Computed values

Formula & Case & Theory & Remark & Energy of mixing from HfSnSe4 and ZrSnSe4 as such sheets [meV/atom] \\
\hline
HfZr2Sn3Se12 & sheet & SevenNet-0 (machine-learned potential) & - & 0.130 \\
HfZrSn$_2$Se$_8$ & sheet & PBE & doubtful: it includes the strain energy of another functional's geometry & 0.054 \\